{"formula": "Na2ZnO2", "sg": "P21/c, No. 14", "case": "calculated at 300 K", "xc": "r²SCAN", "a-axis lattice thermal conductivity [W/(m·K)]": 2.7, "b-direction phonon thermal conductivity k_ph [W/(m·K)]": 3.3, "κ_L,c [W/(m·K)]": 2.7}
{"formula": "strontium chromate (SrCrO4)", "sg": "I41/a, No. 88", "case": "calculated at 600 K", "xc": "r²SCAN", "κ_lat [W/(m·K)]": 1.5, "isotopically pure lattice thermal conductivity [W/(m·K)]": 1.5, "phonon thermal conductivity κ_ph in grains of size 100 nm [W/(m·K)]": 1.4, "lattice contribution to the thermal diffusivity [mm²/s]": 0.57, "ρc_v [MJ/(m³ K)]": 2.71, "heat-capacity-weighted mean anharmonic linewidth relative to frequency (%)": 5.5}